Simulation summary

| formula | symmetry | method | result |
|---|---|---|---|
| Mn2Rh4GaGe | P4/nmm | DFT (r2SCAN) | maximum atomic magnetic moment μ<sub>max</sub> 3.84 Bohr magnetons; μ<sub>0M</sub> 0.98 T; unsigned degree of spin polarisation at E<sub>F</sub> 53 %; ferromagnetic stabilization energy relative to the lowest competing magnetic order 89 meV per magnetic atom |
| Mn<sub>5</sub>Fe<sub>2</sub>Se<sub>8</sub> | No. 111 | DFT (r2SCAN) | maximum atomic magnetic moment μ<sub>max</sub> 4.27 Bohr magnetons; μ<sub>0M</sub> 0.47 T |